Calculated properties

Y3Mn2In3 [P-62m]; HSE (remark: doubtful; without LO-TO splitting); highest-frequency Γ mode without LO–TO splitting 197 1/cm
TaRu2Al2Ge [I4/mmm]; GGA-PBEsol (remark: without LO-TO splitting); highest-frequency Γ mode without LO–TO splitting 378 1/cm